Calculated properties

With PBE0-D3(BJ)//ωB97X-D3(BJ), we obtain for the gas-phase dissociation SnCl2(CO) → SnCl2 + CO (remark: not checked against measurements) an energy required to break the bond at T = 0 K of 0.21 eV.
Calculations on the gas-phase dissociation BCl(OiPr) → BCl + OiPr with r²SCAN-D4//ωB97X-D3(BJ) (remark: not checked against measurements) yield an energy required to break the bond at T = 0 K of 4.43 eV.
Calculations on the gas-phase dissociation GaMe2(OSiH3) → GaMe(OSiH3) + CH3 with r²SCAN-D4//ωB97X-D3(BJ) (remark: not checked against measurements) yield an energy required to break the bond at T = 0 K of 2.93 eV.
With ωB97M-V//ωB97X-D3(BJ), we obtain for the gas-phase dissociation 1,3,5-C6H3F3 → C6H2F3 (SMILES Fc1[c]c(F)cc(F)c1) + H (parent molecule: 1,3,5-trifluorobenzene) (remark: not checked against measurements) an energy required to break the bond at T = 0 K of 5.11 eV.
Calculations on the gas-phase dissociation NiCl2(py) → NiCl2 + pyridine (py: pyridine) with PBE0-D3(BJ)//ωB97X-D3(BJ) (remark: not checked against measurements) yield an energy required to break the bond at T = 0 K of 1.39 eV.
With ωB97M-V//ωB97X-D3(BJ), we obtain for the gas-phase dissociation c-C4F8 → c-C4F7 + F (parent molecule: octafluorocyclobutane) (remark: not checked against measurements) an energy required to break the bond at T = 0 K of 4.87 eV.
Calculations on the gas-phase dissociation InMe(OMe) → In(OMe) + CH3 with r²SCAN-D4//ωB97X-D3(BJ) (remark: not checked against measurements) yield an energy required to break the bond at T = 0 K of 0.63 eV.
With ωB97M-V//ωB97X-D3(BJ), we obtain for the gas-phase dissociation GaMe(NHtBu) → Ga(NHtBu) + CH3 (remark: not checked against measurements) an energy required to break the bond at T = 0 K of 1.08 eV.
With ωB97M-V//ωB97X-D3(BJ), we obtain for WF6 → WF5 + F (gas phase) (remark: not checked against measurements) an energy required to break the bond at T = 0 K of 4.91 eV.
Calculations on the gas-phase dissociation HfCpBr → HfBr + Cp with ωB97M-V//ωB97X-D3(BJ) (remark: not checked against measurements; a ground state's spin is unsure; spin-contaminated) yield an energy required to break the bond at T = 0 K of 4.68 eV.
With B2GP-PLYP-D3(BJ)//ωB97X-D3(BJ), we obtain for CrS3 → CrS2 + S (gas phase) (remark: not checked against measurements; an electronic state is unsure) an energy required to break the bond at T = 0 K of 3.75 eV.
With PBE0-D3(BJ)//ωB97X-D3(BJ), we obtain for the gas-phase dissociation Se(NMe2)(OH) → Se(OH) + NMe2 (remark: not checked against measurements) an energy required to break the bond at T = 0 K of 2.18 eV.
With PBE0-D3(BJ)//ωB97X-D3(BJ), we obtain for the gas-phase dissociation Ru(CO)(PMe3) → Ru(PMe3) + CO (remark: not checked against measurements; a ground state's spin is unsure) an energy required to break the bond at T = 0 K of 2.44 eV.
With r²SCAN-D4//ωB97X-D3(BJ), we obtain for the gas-phase dissociation SeMeBr → SeMe + Br (remark: not checked against measurements) an energy required to break the bond at T = 0 K of 2.23 eV.
Calculations on the gas-phase dissociation Ir(CO)(CNMe) → Ir(CO) + CNMe (CNMe: methyl isocyanide) with r²SCAN-D4//ωB97X-D3(BJ) (remark: not checked against measurements) yield an energy required to break the bond at T = 0 K of 2.51 eV.
Calculations on the gas-phase dissociation Mg(NEtMe)(OH) → Mg(NEtMe) + OH with CCSD(T)//ωB97X-D3(BJ) (remark: not checked against measurements) yield an energy required to break the bond at T = 0 K of 4.78 eV.
Calculations on the gas-phase dissociation MoCl2(PMe3)2 → MoCl2(PMe3) + PMe3 with PBE0-D3(BJ)//ωB97X-D3(BJ) (remark: not checked against measurements; a ground state's spin is unsure) yield an energy required to break the bond at T = 0 K of 1.57 eV.
With r²SCAN-D4//ωB97X-D3(BJ), we obtain for the gas-phase dissociation SiHClBr2 → SiClBr2 + H (remark: not checked against measurements) an energy required to break the bond at T = 0 K of 3.56 eV.
With PBE0-D3(BJ)//ωB97X-D3(BJ), we obtain for the gas-phase dissociation ZrCpH2 → ZrCpH + H (remark: not checked against measurements) an energy required to break the bond at T = 0 K of 2.83 eV.
Calculations on the gas-phase dissociation S(OMe)2 → S(OMe) + OCH3 with CCSD(T)//ωB97X-D3(BJ) (remark: not checked against measurements) yield an energy required to break the bond at T = 0 K of 2.76 eV.
With ωB97M-V//ωB97X-D3(BJ), we obtain for the gas-phase dissociation WOF4(NHMe2) → WOF3(NHMe2) + F (remark: not checked against measurements) an energy required to break the bond at T = 0 K of 4.88 eV.
With ωB97M-V//ωB97X-D3(BJ), we obtain for the gas-phase dissociation SiCl2(OEt) → SiCl2 + OEt (remark: not checked against measurements; a structure keeps a stray imaginary mode) an energy required to break the bond at T = 0 K of 2.83 eV.
With ωB97M-V//ωB97X-D3(BJ), we obtain for the gas-phase dissociation ZnCpCl → ZnCl + Cp (remark: not checked against measurements) an energy required to break the bond at T = 0 K of 2.92 eV.
Calculations on the gas-phase dissociation Ni(CO)2(PMe3) → Ni(CO)2 + PMe3 with r²SCAN-D4//ωB97X-D3(BJ) (remark: not checked against measurements) yield an energy required to break the bond at T = 0 K of 1.77 eV.
Calculations on TaO2Cl → TaOCl + O (gas phase) with PBE0-D3(BJ)//ωB97X-D3(BJ) (remark: not checked against measurements; a ground state's spin is unsure; lacks the spin-orbit correction) yield an energy required to break the bond at T = 0 K of 6.85 eV.
Calculations on SeHBr → SeBr + H (gas phase) with B2GP-PLYP-D3(BJ)//ωB97X-D3(BJ) (remark: not checked against measurements) yield an energy required to break the bond at T = 0 K of 2.88 eV.
With r²SCAN-D4//ωB97X-D3(BJ), we obtain for the gas-phase dissociation ScCp → Sc + Cp (remark: not checked against measurements) an energy required to break the bond at T = 0 K of 3.94 eV.
With PBE0-D3(BJ)//ωB97X-D3(BJ), we obtain for the gas-phase dissociation SiH2(PMe3) → SiH(PMe3) + H (remark: not checked against measurements) an energy required to break the bond at T = 0 K of 3.09 eV.
Calculations on the gas-phase dissociation SiCpF → SiF + Cp with B2GP-PLYP-D3(BJ)//ωB97X-D3(BJ) (remark: not checked against measurements) yield an energy required to break the bond at T = 0 K of 3.31 eV.
With PBE0-D3(BJ)//ωB97X-D3(BJ), we obtain for the gas-phase dissociation CdMe → Cd + CH3 (remark: not checked against measurements) an energy required to break the bond at T = 0 K of 0.46 eV.
With B2GP-PLYP-D3(BJ)//ωB97X-D3(BJ), we obtain for the gas-phase dissociation Al(GeH3)Cl2 → Al(GeH3)Cl + Cl (remark: not checked against measurements) an energy required to break the bond at T = 0 K of 4.92 eV.
With PBE0-D3(BJ)//ωB97X-D3(BJ), we obtain for the gas-phase dissociation SiBr(OMe) → SiBr + OCH3 (remark: not checked against measurements) an energy required to break the bond at T = 0 K of 4.51 eV.